Computed values

Crystal	System	Method	Remark	Result
a-GaZnO (Ga:Zn = 2:1)	O atom (bonded to 1 Ga and 2 Zn; 2.66 Å from the defect) at an O vacancy with one H 3.5 Å away (charge -1; as H on metal; the missing O was bonded to 2 Ga and 1 Zn; the metals nearest to the vacant site are Ga at 1.3 Å, Ga at 1.8 Å, Zn at 2.1 Å, Ga at 3.2 Å and Ga at 3.5 Å)	DFT (r2SCAN)	not checked against measurements; a learned potential made the glass; metals trap two of the electrons; without the cell's charged background, about 0.2 eV higher per unit of positive charge; with the core hole its sign may differ	O 1s BE shift (initial state only) vs. mean O BE of the defect-free film -0.54 eV; O 1s binding energy shift in the initial-state approximation, relative to the same atom without the defect -0.15 eV
a-GaZnO (Ga:Zn = 1:5)	O atom (bonded to 4 Zn; 3.25 Å from the defect) at an O vacancy holding one H (charge -1; as H on metal; the missing O was bonded to 4 Zn; nearest metals Zn at 1.6 Å, Zn at 1.8 Å, Zn at 2.1 Å, Zn at 2.3 Å and Zn at 3.1 Å)	DFT (r2SCAN)	not checked against measurements; a learned potential made the glass; it may ionize in a larger cell; metals trap two of the electrons, and in HSE06 such forms are almost never as stable as charge +1; without the cell's charged background, about 0.2 eV higher per unit of positive charge; with the core hole its sign may differ	O 1s BE shift (initial state only) vs. mean O BE of the defect-free film 0.05 eV; O 1s binding energy shift in the initial-state approximation, relative to the same atom without the defect 0.04 eV
a-InZnO (In:Zn = 5:1)	O atom (neighbours In at 2.08 Å (which has 6 O), In at 2.17 Å (6 O), In at 2.28 Å (5 O), In at 2.29 Å (6 O)), pristine, quenched model 7	DFT (r2SCAN)	not checked against measurements; a learned potential made the glass	O 1s BE shift (initial state only) vs. mean O BE of the defect-free film 0.18 eV
a-GaZnO (Ga:Zn = 1:2)	O atom (bonded to 4 Zn; 3.86 Å from the defect) at interstitial H (charge -1; as a hydroxyl; nearest metals Ga at 2.4 Å, Ga at 2.6 Å, Zn at 2.6 Å, Zn at 2.8 Å and Zn at 3.0 Å)	DFT (r2SCAN)	not checked against measurements; a learned potential made the glass; metals trap two of the electrons, and in HSE06 such forms are almost never as stable as charge +1; without the cell's charged background, about 0.2 eV higher per unit of positive charge; with the core hole its sign may differ	O 1s BE shift (initial state only) vs. mean O BE of the defect-free film 0.14 eV; O 1s binding energy shift in the initial-state approximation, relative to the same atom without the defect 0.07 eV